DFT results

When cubic Sn₃CdS₄ (Pm-3m) is calculated with r²SCAN, the bulk modulus is 64 GPa.
When trigonal Sc₂CuIn₃ (P3m1) is calculated with HSE, the bulk modulus is 73 GPa.
We ran DFT-LDA on orthorhombic Pb₂ZnS₃ (Immm) and found that its bulk modulus is 71 GPa.
We ran r²SCAN on hexagonal U₂Mn (P6/mmm) (remark: doubtful) and found that its bulk modulus is 124 GPa.